PBE predicts that neutral Ga on the Al site in GaAlPSb [Pmm2] (relative to the pure elements, supercell of 32 atoms) has a ΔE_f of 0.21 eV.
PBEsol predicts that In at the Sn position (6-fold site) in Sn₃Ge₂SiN₈ [C2/m] (1 of 6 replaced) has a calculated largest energy gap near the Fermi level of 0.733 eV and a calculated E_LUMO − E_HOMO of 0.000 eV.